Computed values

At the r²SCAN level, calcium lanthanum silicide (Ca$_2$LaSi$_6$) (space group P6/mmm) shows a n(La 5d) per atom summed over filled states of 2.5, a barycentre of the filled part of the La 5d band referenced to the Fermi energy of -2.57 eV, a n(La 4f) per atom summed over filled states of 0.2, a barycentre of the filled part of the La 4f band referenced to the Fermi energy of -1.41 eV, a n(Si 3p) per atom summed over filled states of 3.1 and a barycentre of the filled part of the Si 3p band referenced to the Fermi energy of -3.97 eV. According to HSE, cesium bismuth copper sulfide (CsBi$_2$CuS$_4$) (space group Cmc2$_1$) has a theoretical direct band gap of 1.27 eV, a theoretical SOC-corrected band gap of 0.63 eV and a theoretical smallest direct gap including spin–orbit coupling (SOC) of 0.65 eV. At the r2SCAN+rVV10 shifted to the HSE06 gap level, barium tungsten sulfide (Ba$_2$WS$_5$) (space group I4mm) shows a refractive index in the long-wavelength limit of 2.67, a high-frequency dielectric constant of 7.12, a real refractive index (589 nm) of 3.08, a double refraction at long wavelengths of 0.227, an optical anisotropy Δn (589 nm) of 0.426 and a direct optical absorption onset E$_{onset}$ at 1 μm⁻¹ of 1.63 eV. At the r²SCAN level, intermetallic Hf$_2$IrGa (space group P2$_1$/m) shows a second-order elastic constant C$_{44}$ of 108 GPa, a second-order elastic constant C$_{55}$ of 58.1 GPa, a second-order elastic constant C$_{66}$ of 103 GPa, a second-order elastic constant C$_{15}$ of 36.3 GPa, a second-order elastic constant C$_{25}$ of 1.4 GPa and a second-order elastic constant C$_{35}$ of 7.3 GPa. At the r²SCAN level, calcium iridium indium germanide (Ca$_3$IrIn$_3$Ge$_2$) (space group P$\bar{6}$2m) shows a resistivity–mean free path product along the worst axis of 20.2 ×10⁻¹⁶ Ω m². According to r²SCAN, Co1 Sb1 Se1 (space group Pmn2$_1$) has an absolute value of the nuclear quadrupole coupling constant of antimony of 472 MHz, a position of the highest-frequency peak in the antimony NQR spectrum of 141 MHz, a V$_{zz}$(Se) of 12.0 ×10²¹ V/m² and an asymmetry parameter of the electric field gradient at Se of 0.99. According to r2SCAN+U, CuCrO2 (space group C2/m) has a n(Cu 3d) per atom summed over filled states of 9.6, an occupied Cu 3d band center relative to the valence band maximum of -1.59 eV, a n(Cr 3d) per atom summed over filled states of 4.1, an occupied Cr 3d band center relative to the valence band maximum of -3.00 eV, a n(O 2p) per atom summed over filled states of 5.1 and an occupied O 2p band center relative to the valence band maximum of -4.89 eV. At the r²SCAN level, B2 C1 Ni2 U1 (space group I4/mmm) shows a maximum spin moment within an atomic sphere of 1.63 μ_B.